lithium cesium tungstate (CsLiWO4) (#216) by G0W0 from r2SCAN => lowest direct Eg^QP (G0W0 from r2SCAN) 7.17 eV, direct QP gap minus fundamental QP gap (G_0W_0 from r2SCAN) 0.00 eV
CdGeP2S6 (R3) by G0W0 from r2SCAN => lowest direct Eg^QP (G0W0 from r2SCAN) 3.33 eV, direct QP gap minus fundamental QP gap (G_0W_0 from r2SCAN) 0.35 eV